First-principles data

The band of the torsion of OH bonded to Si (one mode per cell) at the reacting site before the step O-HfCl3* + H2S → O-HfCl2(SH)* + HCl (earlier: HfCl4 binds at O-H and loses Cl as HCl) on hydroxylated (101) face of α-cristobalite SiO2 with 4.9 OH nm⁻² present as single silanols (supercell cross-section 1.6 nm²) was studied in DFT-PBEsol (remark: such values missed their lab check in r2SCAN+rVV10), where its band position (harmonic approximation) equals 529 1/cm. Interstitial H in zinc-blende InP (space group F-43m) (charge +1, C3v symmetry, local vibrational mode: the 2nd highest of 4 found about its light atoms, a bend or wag of H across its bond to P, 2-fold degenerate) was studied in PBEsol at r2SCAN's lattice (remark: further local modes may be missing), where its harmonic vibrational frequency (64-site supercell, single k-point) equals 415 1/cm. Within DFT-PBEsol, C on S's site next to interstitial H in 2H-MoS2 (space group P63/mmc) (2H polytype, at the measured lattice, charge -1, C3v symmetry, local vibrational mode: the 2nd highest of 5, a bend or wag of H across its bond to C, 2-fold degenerate) is found to have a harmonic wavenumber ν̃ of 811 1/cm. The Al–H complex (Al(Ga)–H(i)) in GaN (gallium nitride) (charge -1, Cs symmetry, local vibrational mode: the 2nd highest of 6) was studied in PBEsol at r2SCAN's lattice, where its harmonic wavenumber ν̃ equals 1420 1/cm.